Calculated properties

With PET-OMAD-S (machine-learned potential), we obtain for rhombohedral KYO2 (space group R-3m) (remark: without LO-TO splitting) a highest zone-center phonon of 464 cm-1.